First-principles data

Within PBEsol, Au2GaBSe4 in Ama2 is found to have a calculated bandgap of 0.00 eV.
rhombohedral NiZn₂Cu₄ in R3m, rhombohedral was studied in r²SCAN+rVV10, where its calculated bandgap equals 0.00 eV.
Within HSE06@PBE, a two-dimensional (2D) nanosheet of Sb₄SSeTe₄ (-2% uniaxial strain along a shortest lattice vector) is found to have a calculated bandgap of 1.15 eV.
Within HSE06, rhombohedral Pt₄Ag₃ in R3, rhombohedral is found to have a calculated bandgap of 0.00 eV.
Within HSE06, orthorhombic PdAg₂Se in Cmcm, orthorhombic is found to have a calculated bandgap of 0.00 eV.
Within r2SCAN, Fr8ZrTiTe8 in Amm2 is found to have a calculated bandgap of 1.99 eV.
orthorhombic PbHg₃SeTe₃ in Pmm2, orthorhombic was studied in HLE17, where its calculated bandgap equals 0.88 eV.
Within PBEsol, Pb2HgS2Cl2 in C2/m is found to have a calculated bandgap of 1.98 eV.
hcp Ru in P63/mmc (-0.8% biaxial strain in the (0001) plane) was studied in PBEsol+DMFT, where its calculated bandgap equals 0.00 eV. Measurements on unstrained Ru (hexagonal, P63/mmc) find a band gap of 0 eV (a metal, no gap).
Within HISS, Fe8Co4PbGe3 in P-43m is found to have a calculated bandgap of 0.00 eV.
Within r²SCAN+D3(BJ), trigonal ordered Hf₀.₂Ti₀.₈S₂ in P-3m1, trigonal (+3% biaxial strain in the (0001) plane, other dimensions held) is found to have a calculated bandgap of 0.40 eV.
hexagonal ordered Ba₀.₅Sr₀.₅O in P-6m2, hexagonal (+2% uniaxial strain along [11-20]) was studied in HSE06@PBE, where its calculated bandgap equals 4.28 eV.
chalcopyrite ZnSiAs₂ (-3.6% biaxial strain in the (110) plane, other dimensions held) was studied in GW (G₀W₀@HSE06), where its calculated bandgap equals 1.50 eV. When unstrained ZnSiAs2 (chalcopyrite, I-42d) is measured, the band gap is 1.74 eV (298 K, pseudodirect).
hexagonal CsKPdSi₂ in P-6m2, hexagonal was studied in HSE12, where its calculated bandgap equals 1.15 eV.
rhombohedral InSbSeTe₂ in R3m, rhombohedral was studied in rev-vdW-DF2 (remark: doubtful: the gap is so narrow that the bands may be crossed or inverted), where its calculated bandgap equals 0.02 eV.
Within HSE06, Ba2Bi2O5 in P21/c (+0.75% uniaxial strain along [010]) is found to have a calculated bandgap of 2.91 eV.